Simulation summary

## gas-phase dissociation GeMe2(tBu) → GeMe(tBu) + CH3
PBE0-D3(BJ)//ωB97X-D3(BJ) results
remark: not checked against measurements
bond dissociation energy at 0 K: 2.19 eV

## a free-standing (10-10) film of 6 cation layers cut from wurtzite (P63mc) ZnO, 2×1 cell, with 1 H2O taken up on each face per 34 Å² cell
PBEsol on r2SCAN+rVV10 geometries results
remark: not checked against measurements
energy relative to the bulk wurtzite (P63mc) phase and free H2O at 0 K: 73.0 meV per cation

## amorphous indium zinc oxide with an atomic In:Zn ratio of 5:1, O atom (bonded to 3 In and 1 Zn; 3.89 Å from the defect) at an O vacancy holding one H (charge +1; as H on metal; the missing O was bonded to 4 In; nearest metals In at 2.2 Å, In at 2.3 Å, In at 2.5 Å, In at 2.7 Å and Zn at 2.9 Å)
LAK on r2SCAN geometries results
remark: such values missed their lab check; a learned potential made the glass
quadrupole coupling C_Q of ¹⁷O: 1.75 MHz

## gaseous In(O2CH)3, name: tris(formato)indium
ωB97M-V//ωB97X-D3(BJ) results
change in the cation's energy on relaxing from the neutral's geometry (the cation is rearranged): -1.11 eV

## Cu [Fm-3m], in tension along [100], other stresses relaxed
DFT (PBEsol) results
remark: past the first instability in r2SCAN
true tensile stress (at 10% tensile strain): 11.0 GPa
true tensile stress (at 12.5% tensile strain): 14.0 GPa
true tensile stress (at 15% tensile strain): 16.9 GPa
true tensile stress (at 17.5% tensile strain): 19.5 GPa
true tensile stress (at 20% tensile strain): 21.9 GPa
true tensile stress (at 22.5% tensile strain): 24.0 GPa

## Ag_4 adsorbed on F-covered α-cristobalite SiO₂(101) (4.9 F/nm²), most favorable adsorption geometry found, cluster unreacted with the surface
r2SCAN+rVV10 results
remark: this method missed its lab check
binding energy per atom against isolated adatoms (positive if bound): 1.20 eV
energy to detach one atom as an isolated adatom: 2.07 eV
energy per atom relative to the bulk metal: 1.73 eV
binding energy per atom against free atoms (positive if bound): 1.45 eV
energy to split into adsorbed clusters of 2 and 2 atoms: 1.27 eV

## Gd-Nb co-doped m-ZrO₂ (P21/c), 3.12 cat% Gd and 3.12 cat% Nb, fully relaxed, single Zr₃₀GdNbO₆₄ SQS
r2SCAN meta-GGA results
remark: not checked against measurements
energy relative to the polar Pca21 phase: -45.4 meV per formula unit

## rutile TiO2 with 1 Al for Ti and 1 Ta for Ti in 8 formula units, lowest arrangement found, stress-free, space group Cm, the ideal rutile cell's axes a ≤ b
PBEsol on r2SCAN+rVV10 geometries results
remark: not checked against measurements
mean Born effective charge of Ti along a: 5.95 e
mean Born effective charge of Ti along b: 5.95 e
mean Born effective charge of Ti along c: 6.94 e
mean Born effective charge of Al along a: 3.60 e
mean Born effective charge of Al along b: 3.60 e
mean Born effective charge of Al along c: 4.21 e

## isolated neutral Ti–Y diatomic system, energy: CM frame, scattering: classical, potential: repulsive part, state: lowest found
scalar-relativistic PBE0 results
remark: not checked against measurements
momentum-transfer cross section (at 100 eV): 4.00 Å²
momentum-transfer cross section (at 300 eV): 2.47 Å²
momentum-transfer cross section (at 1000 eV): 1.30 Å²
momentum-transfer cross section (at 3000 eV): 0.636 Å²

## clean W(110), reaction Mo(CO)6 → Mo(CO)5* + CO* at a full inhibitor layer of pyrrole (bound by pyrrole → C4H4N* + ½ H2; 4.7 per nm²), at a gas pressure of 10 Pa, in a 1.48 nm² simulation cell
transition-state theory on rev-vdW-DF2//r2SCAN+rVV10 results
remark: not checked against measurements; an unconfirmed saddle; the inhibitors move aside, over an unknown barrier; with estimated vibrations
Arrhenius activation energy of the reaction from the adsorbed state (250 °C): 1.66 eV
log10 of the rate constant of the reaction from the adsorbed state in s⁻¹ (250 °C): -6.0
log10 of the reverse rate constant in s⁻¹ (250 °C): -3.5
log10 of the reaction probability per collision (250 °C): -18.2

## monoclinic HfO₂, carbon-on-oxygen substitution (C_O), charge +1, spin 1/2, on the O site with 3 Hf at a mean 2.08 Å, about C1 symmetry, nucleus: Hf with 6 O at 2.07 to 2.25 Å and 1 C at 2.20 Å, 2.2 Å from the atom with the most spin
HSE06 hybrid DFT results
net spin on the atom (in its Voronoi cell): 0.017 electrons
net d spin on the atom (in its PAW sphere): 0.010 electrons

## an isolated pair of neutral Ar and Zn atoms, lowest electronic state found, relative to the separate atoms
scalar-relativistic r2SCAN results
remark: not checked against measurements
interaction energy (0.2 Å apart): 10133.7 eV
interaction energy (0.25 Å apart): 6263.7 eV
interaction energy (0.3 Å apart): 4031.0 eV
interaction energy (0.35 Å apart): 2718.6 eV
interaction energy (0.4 Å apart): 1919.2 eV
interaction energy (0.45 Å apart): 1405.6 eV

## isolated neutral Fe–Bi diatomic system, energy: CM frame, scattering: classical, potential: repulsive part, state: lowest found
scalar-relativistic r2SCAN results
remark: not checked against measurements
momentum-transfer cross section (at 100 eV): 4.85 Å²
momentum-transfer cross section (at 300 eV): 3.06 Å²
momentum-transfer cross section (at 1000 eV): 1.69 Å²
momentum-transfer cross section (at 3000 eV): 0.927 Å²

## amorphous indium gallium oxide with an atomic In:Ga ratio of 1:5, In atom (with a share of the trapped electrons; neighbours O at 2.15, 2.15, 2.28 and 2.35 Å; nearest metal In at 2.94 Å; 2.03 Å from the defect) at an O vacancy (charge 0; the missing O was bonded to 2 In and 2 Ga; nearest metals In at 2.0 Å, In at 2.0 Å, Ga at 2.1 Å, Ga at 2.5 Å and Ga at 3.1 Å)
r2SCAN meta-GGA results
remark: not checked against measurements; a learned potential made the glass; with the core hole its sign may differ
initial-state In 1s binding-energy shift (relative to its element's mean in the defect-free film): 0.23 eV
initial-state In 1s binding-energy shift (relative to the same atom without the defect): 0.12 eV

## initially unpassivated molybdenum (110) surface with hydrogen adsorbed to an areal density of 14.3 atoms/nm², reaction H(g) → H(surface), 0.84 nm² surface cell
RPBE//r2SCAN+rVV10 results
remark: r2SCAN+rVV10 missed its lab check
mean reaction energy (from zero up to this coverage): -2.85 eV

## elementary step SiI₂CH₂CHCH₂* → SiICH₂CHCH₂* + I* at the Ni/Si-terminated (111) surface of NiSi
rev-vdW-DF2 results
remark: this method missed its lab check
activation barrier from the adsorbed reactant: 0.10 eV